First-principles data

| Formula | Symmetry | System | Method | Remark | Formation energy (EF = Eg/2) [eV] |
|---|---|---|---|---|---|
| VNbCu6Te8 | P-42m, No. 111 | Gd_Cu, at (0, 0, 0.25), Wyckoff 2g, synthesis conditions most conducive to this defect | r²SCAN+rVV10 with HSE06 band edges | further charges may be stable | 2.41 |
| NaCl-type SrS | - | Li_i, in the growth environment that most promotes this defect | r²SCAN+rVV10 with HSE06 band edges | - | -0.38 |
| AlSb | - | V_Al, in the growth environment that most promotes this defect | r²SCAN+rVV10 with HSE06 band edges | - | 2.15 |
| Ti2Ru3As2 | R3m | Ru vacancy, site 3a at 0 0 0.87, in the growth that favours it most | r²SCAN with HSE06 band edges | further charges may be stable | -0.27 |
| SrBaGeS4 | P2_1/m, No. 11 | V_S, defect at 4f (0.5, 0.01, 0.25), synthesis conditions under which it forms most readily | r²SCAN+rVV10 with HSE06 band edges | further charges may be stable; By its imaginary polar vibration the perfect crystal would distort at 0 K, and these numbers are for the undistorted form | 1.12 |
| α-Zn2BaAs2 | - | V_Zn, 4c position, (x, y, z) = (0.1, 0.25, 0.05), growth chemical potentials minimizing the defect's E_form | r²SCAN with HSE06 band edges | - | 0.22 |
| VBa2N3 | Cmce, No. 64 | v_N, 8f site at (0, 0.1, 0.37), most favorable growth conditions for the defect | r²SCAN with HSE06 band edges | further charges may be stable | -0.02 |
| HoNaRb2F6 | I4/m, No. 87 | O_F, Wyckoff 4e, fractional coordinates (0, 0, 0.26), defect formation energy minimized over allowed chemical potentials | r²SCAN with HSE06 band edges | - | 1.71 |